Calculated properties

Task: estimate the r²SCAN result for olivine-type Al₂MgS₄.
Answer: ε∞ 4.97, lowest zone-center optical phonon frequency 71 1/cm, maximum phonon frequency ω_max at Γ (with NAC) 541 1/cm and mean wavenumber of the polar vibrational modes 288 1/cm

Q: What does r²SCAN give for alpha-Na3PO4 [P-421c]?
A: The formation energy from the elements is -2.4 eV/atom.
In experiments on Na3PO4 (P-421c), the formation enthalpy is -1917 kJ/mol (tetragonal, 298 K).

Task: estimate the GGA-PBEsol result for V3AlC [Pm-3m] (remark: the magnetic order is undecided).
Answer: magnetic moment per atom 0.0 μB/atom

Task: estimate the r2SCAN+rVV10 result for AlF₆Na₃ [P2₁/c, #14].
Answer: magnetic moment per atom 0.0 μB/atom

Task: estimate the r²SCAN result for In₂MoNbS₄ [P6̄m2, #187] (wavelength: 633, thickness: 10).
Answer: b* color value (+ yellow, − blue) -13, CIELAB chroma 13, flat-surface solar absorptance 51 %, luminous transmittance in daylight (10 nm film) 47 %, hyperbolic bandwidth 0.33 eV and polarised reflectance contrast ΔR at 633 nm 4 points

Task: estimate the r2SCAN+rVV10 result for MoO2(SeO3) [P21/m].
Answer: formation energy from the elements -1.5 eV/atom

Task: estimate the r²SCAN result for TiO [Pm-3m].
Answer: maximum on-site magnetic moment 0.22 Bohr magnetons, volume magnetization μ0M 0.21 T, abs((N_↑ − N_↓)/(N_↑ + N_↓)) at EF 14 % and energy advantage of parallel spin alignment over the best alternative arrangement 7 meV per magnetic atom

Q: What does GGA-PBEsol give for BC₅₇CdNa₇ [P1, #1]?
A: The magnetic moment per atom is 0.0 μB/atom.

Task: estimate the r2SCAN+rVV10 result for lenaite (AgFeS₂).
Answer: maximum on-site magnetic moment 3.37 Bohr magnetons, volume magnetization μ0M 0.00 T and energy advantage of parallel spin alignment over the best alternative arrangement -497 meV per magnetic atom

Q: What does GGA-PBEsol give for C₃Li₂N₆Th [R32, #155] (window: 80 400)?
A: The position of the strongest Raman peak between 80 and 400 cm⁻¹ is 105 1/cm, the scattering efficiency S of the strongest band at Raman shifts from 80 to 400 cm⁻¹ is 410.2 10⁻⁹ per cm and steradian, the total Raman scattering efficiency in the 80–400 cm⁻¹ range (excluding LO modes) is 1224.8 10⁻⁹ per cm and steradian, the area of the most intense Raman band in the 80–400 cm⁻¹ range as a percentage of the full-spectrum area is 22 % and the ω_max(Γ) without LO-TO splitting is 2208 1/cm.

Task: estimate the GGA-PBEsol result for GeSbTi [P4/nmm, #129].
Answer: temperature coefficient of resistivity (TCR) due to electron-phonon scattering at 300 K 0.38 % per K

Q: What does r²SCAN give for Cs₃O₄P [Pmmn, #59]?
A: The formation energy from the elements is -2.3 eV/atom.
Experiment gives Cs3O4P (Pnma) a formation enthalpy of -1909 kJ/mol, or -2.473 eV/atom (298 K).

Q: What does r²SCAN give for Ca₃Ir₄Si₄ [I4̄3m, #217]?
A: The magnetic moment per atom is 0.0 μB/atom.

Task: estimate the DD-r2SCANH with spin-orbit coupling result for Be₂F₈Hf [I4̄, #82].
Answer: computed band gap Eg 12.4 eV

Task: estimate the r²SCAN result for Na3NbO4 [Pmn21].
Answer: computed direct gap Eg^dir 4.75 eV

Task: estimate the r2SCAN+rVV10 result for Br₅GeMg₂P [P3m1, #156].
Answer: atomic volume 26 Å³ per atom

Task: estimate the r²SCAN result for ILuS [R3̄m, #166].
Answer: lightest principal electron mass 0.65 m_e, heaviest principal electron mass 5.39 m_e, conduction-band density of states effective mass 2.28 m_e, interband spacing to the next-higher band at the electron band edge 1.21 eV, closest approach in energy of the next band to the lowest conduction band in the vicinity of the CBM 1.04 eV and smallest principal effective mass of holes 0.46 m_e

Task: estimate the PBEsol with the coupling to phonons result for CNNbTi [P4/mmm, #123].
Answer: Sommerfeld constant γ 6.31 mJ/(mol K²)

Q: What does r²SCAN give for CdLi₂O₄Pd₂ [C2/m, #12]?
A: The formation energy from the elements is -1.2 eV/atom.

Q: What does HSE06+D3 give for Zn2SeIBr [P42mc]?
A: The computed direct gap Eg^dir is 3.07 eV and the density is 5.03 g/cm³.

Task: estimate the a learned potential, harmonic, on a structure that the potential relaxed and DFT didn't result for Bi₃GaSe₆ [P3̄m1, #164].
Answer: MLIP-predicted lowest ω_opt(Γ) (< 0 if imaginary) -108 1/cm, ω_max(Γ) (MLIP, no LO-TO splitting) 192 1/cm, MLIP-predicted frequency of the softest cell-doubling mode (negative for an unstable mode) -109 1/cm, wavenumber of the largest imaginary mode from a machine-learned force field (written as negative, 0 if absent) -109 1/cm and MLIP maximum phonon frequency 210 1/cm

Q: What does r2SCAN+rVV10 give for TlBa2CaCu2O7 [P4/mmm]?
A: The current spin polarization (I_maj − I_min)/(I_maj + I_min) is 0.0 %, the r.m.s. velocity on the Fermi surface is 4.22 10⁵ m/s, the ωp,min over all directions is 0.61 eV, the ρ × λ is 39.0 10⁻¹⁶ Ω m², the ρ × λ (best axis) is 27.4 10⁻¹⁶ Ω m² and the worst-axis ρλ product is 261.5 10⁻¹⁶ Ω m².

Q: What does r²SCAN give for H₄PtSr [Immm, #71]?
A: The incompressibility is 42 GPa.

Q: What does r²SCAN give for LaYCd4 [Pmmm] (remark: the magnetic order is undecided)?
A: The maximum on-site magnetic moment is 0.10 Bohr magnetons, the volume magnetization μ0M is 0.02 T, the abs((N_↑ − N_↓)/(N_↑ + N_↓)) at EF is 0.0 % and the energy advantage of parallel spin alignment over the best alternative arrangement is 1.7 meV per magnetic atom.

Q: What does r²SCAN give for AuHf [P4/nmm, #129]?
A: The r2SCAN resistivity of a square wire of width 8 nm at 300 K is 28.4 μΩ·cm.

Q: What does HSE06 give for Cl₃GeNa [R3c, #161]?
A: The computed direct gap Eg^dir is 3.49 eV.

Q: What does r2SCAN+rVV10 give for CaHf₂S₄ [R3̄m, #166]?
A: The current spin polarization (I_maj − I_min)/(I_maj + I_min) is 0.0 %, the r.m.s. velocity on the Fermi surface is 5.33 10⁵ m/s, the ωp,min over all directions is 0.84 eV, the ρ × λ is 16.7 10⁻¹⁶ Ω m², the ρ × λ (best axis) is 11.3 10⁻¹⁶ Ω m² and the worst-axis ρλ product is 386.8 10⁻¹⁶ Ω m².

Task: estimate the HSE06 result for Br₄CLu₂N₂ [C2/m, #12].
Answer: computed direct gap Eg^dir 4.34 eV

Q: What does r²SCAN give for CaP₂Pd₂ [I4/mmm, #139]?
A: The r2SCAN resistivity of a square wire of width 8 nm at 300 K is 20.0 μΩ·cm.

Q: What does r²SCAN give for Ca₇MgO₂₄Ti₈ [R3, #146]?
A: The magnetic moment per atom is 0.0 μB/atom.

Q: What does r2SCAN, from the optical spectrum give for Cs6HgC48 [P6/mmm]?
A: The ħω_p (Drude) is 3.54 eV.

Task: estimate the a learned potential, Reuss's bound at 300 K, on a structure that the potential relaxed and DFT didn't result for CdHg₃Zr₅ [I4mm, #107].
Answer: MLFF Reuss bound on the bulk modulus at T = 300 K 102.9 GPa